First-principles data

When Hf5In3P (P63/mcm) is calculated with r2SCAN, the formation energy per atom is -0.55 eV per atom.
We ran r²SCAN+rVV10 on La4Ge2AsCl (#139) and found that its formation energy per atom is -1.52 eV per atom.
When Mg6Ni5Cu (Cmmm) is calculated with r2SCAN, the formation energy per atom is -0.08 eV per atom.
We ran r²SCAN+rVV10 on Rb2TeCl2F4 (#139) and found that its formation energy per atom is -2.26 eV per atom.
When Ga2TeS2 (#109) is calculated with r²SCAN+rVV10, the formation energy per atom is -0.69 eV per atom.
When SnRu5Sc4 (#123) is calculated with r2SCAN, the formation energy per atom is -0.51 eV per atom.
We ran r2SCAN on Os2TlRb3O8 (#164) and found that its formation energy per atom is -1.35 eV per atom.
We ran r²SCAN+U on SnRhMnO6 (#102) and found that its formation energy per atom is -1.54 eV per atom.
When AgY4SeS2 (#10) is calculated with r2SCAN, the formation energy per atom is -1.67 eV per atom.
We ran r2SCAN on AgNa2K3F9 (#12) and found that its formation energy per atom is -2.35 eV per atom.
When ordered YSb0.8P0.2 (#139) is calculated with r²SCAN+rVV10, the formation energy per atom is -1.46 eV per atom.
When Ga2AgMgBa (#44) is calculated with r2SCAN, the formation energy per atom is -0.36 eV per atom.